Calculated properties

At the DFT-r2SCAN level, Y$_2$La$_2$O$_4$TeSe (Amm2) shows a mean bond length at the Se site for 22-fold coordination of 3.734 Å.
At the DFT-r2SCAN level, K2LiScBr6 (I4/m) shows a static dielectric constant ε$_0$ of 13.3.
At the DD-RSH-CAM level, aluminium sulphide (Cc) shows a computed electronic band gap of 4.34 eV. When Al2S3 (P61) is measured, the band gap is 4.1 eV.
According to PBEsol0, ordered In$_{0.8}$Al$_{0.2}$N (R3m) has a mean atomic volume of 14.1 Å³ per atom.
At the DFT-r2SCAN level, TiNbGeC (P63mc) shows an enthalpy of formation of -0.77 eV per atom.
According to DFT (LDA), orthorhombic CsMg3ZnPAs2 (Pmm2) has a harmonic average of the effective mass of holes over crystal directions of 0.416 m₀.
According to DFT-HSE06, AlIrBe$_4$ (F-43m) has a computed direct band gap of 1.438 eV.
According to HISS, Fe3NiB2 (Fmm2) has a mean atomic volume of 9.2 Å³ per atom.